Simulation summary

r²SCAN+rVV10 run on AgPuCl₄ (space group C2/m, No. 12) finished: electron mass (along a) = 42 m_e, electron mass (along b) = 49 m_e
r²SCAN shifted to the HSE06 gap run on Li5AlO4 (space group Pmmn) finished: refractive index at 589 nm (along a) = 1.60, refractive index at 589 nm (along b) = 1.63, refractive index at 589 nm (along c) = 1.60
r2SCAN run on Zr₆Pd₁₆Al₇ (space group Fm-3m, No. 225) finished: plasma frequency = 2.81 eV, rms Fermi velocity = 3.09 ×10⁵ m/s, resistivity times mean free path = 20.6 ×10⁻¹⁶ Ω m²
r2SCAN run on Pd₇GaP₂ (space group I4/mmm, No. 139) finished: electrons per atom (filled shells, P 3p) = 3.5, band centre from the Fermi level (filled shells, P 3p) = -5.47 eV
r²SCAN+U run on Ca₂CrNbO₆ (space group P2₁/c, No. 14) finished: calculated least direct gap slope with log volume = 0.53 eV, log moment slope with log volume = 0.19, hydrostatic bulk modulus = 182 GPa
r²SCAN+rVV10 run on Sr₃As₄ (space group Fdd2, No. 43) finished: electrons per atom (filled shells, As 4s) = 1.7, band centre from the valence band top (filled shells, As 4s) = -10.07 eV, electrons per atom (filled shells, As 4p) = 4.1, band centre from the valence band top (filled shells, As 4p) = -2.06 eV
r2SCAN run on SnRuTe (space group P21/c) finished: electrons per atom (filled shells, Te 5s) = 1.7, band centre from the valence band top (filled shells, Te 5s) = -11.81 eV, electrons per atom (filled shells, Te 5p) = 4.0, band centre from the valence band top (filled shells, Te 5p) = -3.60 eV
r2SCAN run on YBiO₂S (space group P2₁/m, No. 11) finished: mean Bader charge (Y) = 2.18 e, mean Bader charge (Bi) = 1.83 e, mean Bader charge (O) = -1.33 e, mean Bader charge (S) = -1.35 e
r2SCAN run on Sc₄RhPd₂ (space group Cmmm, No. 65) finished: mean Bader charge (Sc) = 1.51 e, mean Bader charge (Rh) = -2.16 e, mean Bader charge (Pd) = -1.93 e
r²SCAN+rVV10 run on Tl2SrHgBr6 (space group R3) finished: nearest neighbours (Hg–Br) = 2.76 Å, nearest neighbours (Sr–Br) = 2.98 Å, nearest neighbours (Tl–Br) = 3.27 Å
r²SCAN+rVV10 run on Hg₃Nb₂(SO₄)F₁₀ (space group Fdd2, No. 43) finished: quadrupole coupling size (S) = 4.16 MHz, highest NQR line (S) = 2.09 MHz
r²SCAN+rVV10 run on MgGeBr₄ (space group R-3m, No. 166) finished: electron mass (in the ab plane) = 0.30 m_e, electron mass (along c) = 3.0 m_e
r2SCAN run on Na₂IrH₂F₈ (space group C2/m, No. 12) finished: energy above hull = 0.0 meV/atom, cohesive energy = 3.77 eV/atom, density = 4.40 g/cm³, formation energy with spin-orbit coupling = -2.167 eV/atom, cohesive energy with spin-orbit coupling = 3.72 eV/atom
r2SCAN run on NbPdAu (space group Pnma, No. 62) finished: nearest neighbours (Nb–Pd) = 2.81 Å, nearest neighbours (Pd–Au) = 2.81 Å
r2SCAN run on ZrTi₄N (space group C2/c, No. 15) finished: resistivity times mean free path along worst axis = 42.8 ×10⁻¹⁶ Ω m²
r2SCAN run on eta-Ti₄Zn₂N finished: colour CIELAB (L*) = 78, colour CIELAB (a*) = 0.00, colour CIELAB (b*) = -3, colour CIELAB (C*) = 3
r²SCAN+rVV10 run on BiGeTe₃ (space group P2₁/m, No. 11) finished: plasma frequency = 2.74 eV, rms Fermi velocity = 5.53 ×10⁵ m/s, resistivity times mean free path = 38.1 ×10⁻¹⁶ Ω m², lowest plasma frequency = 1.22 eV, highest plasma frequency = 3.48 eV, resistivity times mean free path along best axis = 23.3 ×10⁻¹⁶ Ω m²
r2SCAN run on Li₅SiN₃ (space group C2/c, No. 15) finished: volume = 8 Å³ per atom
HSE06 run on Ag₂PHSe₄ (space group P1, No. 1) finished: calculated band gap = 2.0 eV
r²SCAN shifted to the HSE06 gap run on walstromite (BaCa₂Si₃O₉) finished: onset of direct absorption at 1 per μm = 7.38 eV, calculated onset above band gap = 0.87 eV, onset of direct absorption at 10 per μm = 8.12 eV, direct absorption at 589 nm = 0.00 per μm, efficiency of an ideal solar cell 0.5 μm thick by direct absorption = 0.0 %
r²SCAN+U run on 2H-BaMnO₃ (space group P6₃/mmc, No. 194) finished: electron effective mass = 1.70 electron masses
r2SCAN run on Y₄Au₃Zn (space group Pmm2, No. 25) finished: nearest neighbours (Au–Zn) = 2.88 Å, nearest neighbours (Y–Au) = 2.99 Å
r2SCAN run on ZrTaW₄ (space group F-43m, No. 216) finished: mean Bader charge (Zr) = 1.61 e, mean Bader charge (Ta) = 0.94 e, mean Bader charge (W) = -0.64 e
r2SCAN run on TlBeB₃O₆ (space group Pna2₁, No. 33) finished: field gradient Vzz (Tl) = 9.71 ×10²¹ V/m², field gradient's asymmetry (Tl) = 0.61, field gradient Vzz (Be) = -0.193 ×10²¹ V/m², field gradient's asymmetry (Be) = 0.65, quadrupole coupling size (Be) = 0.247 MHz, highest NQR line (Be) = 0.132 MHz
r2SCAN run on ScPd6Cu5 (space group Cmmm) finished: mean Bader basin volume (Sc) = 9.4 Å³, mean Bader basin volume (Pd) = 16.5 Å³, mean Bader basin volume (Cu) = 11.4 Å³
r²SCAN+U run on orthorhombic CuGeO₃ finished: electrons per atom (filled shells, Cu 3d) = 9.2, band centre from the valence band top (filled shells, Cu 3d) = -3.07 eV, electrons per atom (filled shells, Ge 4s) = 0.5, band centre from the valence band top (filled shells, Ge 4s) = -7.91 eV, electrons per atom (filled shells, Ge 4p) = 1.0, band centre from the valence band top (filled shells, Ge 4p) = -4.81 eV
r²SCAN+U run on Ca₂CoNbO₆ (space group P2₁/c, No. 14) finished: energy above hull = 20 meV/atom, density = 4.94 g/cm³
r²SCAN+rVV10 run on (NH₄)₂PtI₆ (space group Fm-3m, No. 225) finished: electron density of states mass = 0.63 m_e, effective density of conduction states at 300 K = 1.2e+19 per cm³, distance to the next conduction band = 1.35 eV, hole mass = 0.95 m_e, hole density of states mass = 4.2 m_e, effective density of valence states at 300 K = 2.1e+20 per cm³
r²SCAN+rVV10 run on ordered Rb₀.₅K₀.₅CaAs (space group P4mm, No. 99) finished: volume = 34 Å³ per atom
r2SCAN run on CaCu₄As₂ (space group P4₂/mnm, No. 136) finished: plasma frequency = 3.11 eV, rms Fermi velocity = 5.43 ×10⁵ m/s, resistivity times mean free path = 30.1 ×10⁻¹⁶ Ω m², lowest plasma frequency = 2.51 eV, highest plasma frequency = 4.05 eV, resistivity times mean free path along best axis = 18.1 ×10⁻¹⁶ Ω m²
r2SCAN run on LaOSe (space group Cmce, No. 64) finished: quadrupole coupling size (O) = 0.450 MHz, highest NQR line (O) = 0.121 MHz, field gradient Vzz (Se) = 53.7 ×10²¹ V/m², field gradient's asymmetry (Se) = 0.02
r²SCAN+U run on MgFeV(P2O7)2 (space group P1) finished: elastic constant (C44) = 55.2 GPa, elastic constant (C55) = 57.6 GPa, elastic constant (C66) = 38.2 GPa, elastic constant (C14) = 5.5 GPa, elastic constant (C15) = -2.3 GPa, elastic constant (C16) = 19.0 GPa